initially bare Al(100), after adsorbing 3.1 Cl per nm², 1.27 nm² cell by r2SCAN+rVV10 (remark: a rebuilt layer, which a real surface needn't reach; from a provisional projection) -> average ICOHP of the intact Al–Al back bonds before surface modification, for a lifted surface Al that binds 1 added Cl -2.58 eV, avg. ICOHP, intact back bonds to Al (modified surface, lifted surface Al bonded to 1 added Cl) -3.10 eV